At the LDA level, PbCdSeTe [R3m] (+0.8% [0001] uniaxial strain) (remark: without LO-TO splitting) shows a highest zone-center phonon of 133 cm-1.
At the LDA level, TaW2N3 [P-6m2] shows a formation energy of -0.86 eV/atom.
At the PW91 level, Li2TaNbSe6 [R3] shows an electron effective mass of 0.37 m_e.
At the PBE level, InAlPBi [P3m1] shows a calculated band gap of 0.00 eV.